Calculated properties

Zn2SiS4 (I-4) / r2SCAN+rVV10 (remark: or more) / largest principal effective mass of holes: 50 mₑ
ullmannite-type IrBiTe / r2SCAN+rVV10 / average volume per atom: 23 Å³/atom
Ir2SrO6 (P-31m) / DFT (r2SCAN) / average volume per atom: 14 Å³/atom
ordered GeSe0.5S0.5 (Pmc21), temperature: 300 / Boltzmann equation in r2SCAN+rVV10 / orientation-averaged phonon thermal conductivity at 300 K from r²SCAN Boltzmann transport calculations: 4.84 W/(m·K) / smallest principal value of the lattice thermal conductivity tensor at 300 K from the Boltzmann transport equation with r²SCAN: 1.59 W/(m·K) / r2SCAN Boltzmann-transport lattice thermal conductivity anisotropy (highest/lowest direction) at 300 K: 6.00 / average phonon broadening relative to mode frequency at 300 K from the BTE with the r2SCAN functional: 1.22 % / off-diagonal share of the lattice thermal conductivity at 300 K from r2SCAN Boltzmann transport: 2.94 %
Ga12HgCs4Sb6P4 (I-42m), temperature: 300, mass of: Cs, mass: 69.0 / Boltzmann equation in r2SCAN, with Cs's mass set to 69 / average lattice thermal conductivity at 300 K (BTE, r2SCAN) with the atomic mass of one element changed: 2.24 W/(m·K) / phonon thermal conductivity κ_ph in the highest-κ direction at 300 K, from the Boltzmann equation with r2SCAN and a modified mass for one element: 2.30 W/(m·K) / minimum over directions of the lattice thermal conductivity κ_l at 300 K from r2SCAN Boltzmann transport with mass substitution on one element: 2.13 W/(m·K) / r2SCAN-BTE phonon thermal conductivity anisotropy factor (highest/lowest direction) at 300 K after changing the atomic mass of one element: 1.08 / isotopically pure average lattice thermal conductivity at 300 K (r2SCAN, BTE, one element's mass changed): 2.25 W/(m·K) / mean phonon Γ/ω at 300 K (r2SCAN BTE, atomic mass of one species altered): 1.46 %
Hg3As4O8 (P21/c) / r2SCAN+rVV10 / density ρ: 6.74 g/cm³ / formation energy with respect to competing phases: 77 meV/atom
ScRh3Ga2 (Cmmm) / DFT (r2SCAN) / average volume per atom: 14 Å³/atom
CHOF3 (Cmc21) / r2SCAN+rVV10 / average volume per atom: 10 Å³/atom